Computed values

CsGaBiH in P3m1, (11-20) surface, 13.6 Å film | DFT-PBEsol | ionization potential (IP) 3.7 eV
CuGeAsS (11-20) in R3m, t_film = 3.8 Å | DFT-r2SCAN | ionization potential (IP) 5.4 eV
Ga2HgSe2 (010) in C2/m, t_film = 5.6 Å | DFT-PBEsol | ionization potential (IP) 5.2 eV
Cu2MgSiSe3Te (010) in Cm, t_film = 4.1 Å | PBEsol+U | ionization potential (IP) 5.5 eV
CaPS3 in C2/m, two-dimensional crystal, 1 ML | rev-vdW-DF2 | ionization potential (IP) 7.0 eV
NaAgCdSe2 in P3m1, (11-20) surface, 8.7 Å film | DFT-PBEsol | ionization potential (IP) 5.0 eV
Sc2Ag2SnS6 in C2/m, (010) surface, 5.6 Å film | HSEsol | ionization potential (IP) 5.6 eV
ordered InP0.25As0.75 (110) in Pmn2_1, t_film = 8.3 Å | DFT-HSE06 | ionization potential (IP) 5.2 eV
CrAgP2S6 in P2/c, two-dimensional crystal, 1 ML | r2SCAN+rVV10 (remark: not the ground state) | ionization potential (IP) 6.3 eV
ordered Rb0.5K2.5P (11-20) in P3m1, t_film = 5.7 Å | DFT-PBEsol | ionization potential (IP) 1.9 eV
MgCuP in P4/nmm, (001) surface, 18.3 Å film | LAK | ionization potential (IP) 3.1 eV
ordered Cs0.6Rb0.4I, film, in (100) orientation,, approximately 8 Å thick, {211} in cubic notation | sX-LDA | ionization potential (IP) 5.3 eV
LaS2 (100) in Pnma, t_film = 4.0 Å | r2SCAN+D3(BJ)-ATM | ionization potential (IP) 6.2 eV
hexagonal perovskite VCsCl3 (11-20), t_film = 10.8 Å | DFT-PBEsol (remark: not the ground state) | ionization potential (IP) 2.8 eV
Ta2Sr2O7 (110) in C2/m, t_film = 5.6 Å | r2SCAN+D3(BJ) | ionization potential (IP) 6.7 eV
AlCoLa2O6 (11-20) in R-3, t_film = 10.7 Å | DFT-PBEsol | ionization potential (IP) 5.0 eV
SrBa2Sb2 (10-11) in P-3m1, t_film = 12.3 Å | DFT-HSE06 | ionization potential (IP) 2.9 eV
ordered GeSe0.5Te0.5 in Pmc2_1, two-dimensional crystal, 2L | rev-vdW-DF2 (remark: doubtful: the cells may differ in a second way, such as a distortion that only some of them made, so their differences needn't come from the stated change) | ionization potential (IP) 4.4 eV
VHfO4 (100) in C2/m, t_film = 18.1 Å | DFT-HSE06 | ionization potential (IP) 6.5 eV
ZnHgMgS3 (100) in Imm2, t_film = 7.9 Å | DFT-PBEsol | ionization potential (IP) 5.8 eV
ordered In0.25Ga0.75Se0.875S0.125 in Cm, two-dimensional crystal, 2L | r2SCAN+D3(BJ) (remark: doubtful) | ionization potential (IP) 5.7 eV
ordered Sb2Se2.5S0.5, two-dimensional crystal | HSE06@PBE (remark: doubtful) | ionization potential (IP) 5.5 eV
Cd2SnGeP4 in I-4, (100) surface, 5.8 Å film | DFT-HSE06 | ionization potential (IP) 5.1 eV
HgZnS2 in Cm, (010) surface, 3.9 Å film | HISS | ionization potential (IP) 6.7 eV
Mg3SSe2 (001) in Immm, t_film = 11.4 Å | BEEF-vdW | ionization potential (IP) 5.3 eV
Bi2ZnCaBa (100) in Cmc2_1, t_film = 9.5 Å | DFT-PBEsol | ionization potential (IP) 3.6 eV
BiAgSrSe3 (010) in P2_1/m, t_film = 6.3 Å | rev-vdW-DF2 | ionization potential (IP) 4.9 eV
HgAg2GeS3Se (010) in Cm, t_film = 7.9 Å | DFT-r2SCAN | ionization potential (IP) 6.3 eV
Ba4As2O (100) in I4mm, t_film = 5.1 Å | N12-SX | ionization potential (IP) 2.2 eV
InCdPS (11-20) in R3m, t_film = 4.1 Å | AM05 | ionization potential (IP) 5.7 eV
PbLaSbO6 (11-20) in P312, t_film = 10.9 Å | DFT-PBEsol | ionization potential (IP) 6.9 eV
WTi2CaO8 (110) in C2/m, t_film = 14.1 Å | DFT (LDA) | ionization potential (IP) 8.0 eV